DFT results

compound, symmetry, system, theory, remark, computed band gap [eV]
BaSeSO₆, R3, "(0001) plane strained biaxially by +1.6%, remaining dimensions unchanged", HSE12s, -, 5.82
ZrTe₂, R3̄m, under an applied pressure of 3 GPa, HSEsol, -, 0.00
Sn₂Ge₃S₂Te₃, Cm, +0.5% uniaxial strain parallel to [100], DD-r²SCANH, -, 0.75
AlIn₃Sb₂As₂, C2, under an applied pressure of 1.5 GPa, HSE06, -, 0.94
Hg₂PdRb₂Cl₈, C2/m, -, r²SCAN+D3(BJ)-ATM, -, 1.99
Zr3S2Se4, R3, +1% uniaxial strain along [0001], r²SCAN+D3(BJ), -, 0.84
Pd₂TaHf₃, P4mm, -, PBEsol+DMFT, -, 0.00
CaCr2As2, P-3m1, -, PBEsol+DMFT, not the ground state, 0.00